Computed values

## intermetallic Mn3Pd2 (P4/mmm, no. 123)
PET-OMat-S (machine-learned potential) results
remark: not the ground state
bulk modulus B: 125 GPa

## SnSiGe4N8 (Pm)
HSE results
bulk modulus B: 167 GPa